Simulation summary

With r2SCAN, we obtain for CdGaPS [P3m1] an electronic permittivity by r2SCAN of 7.35.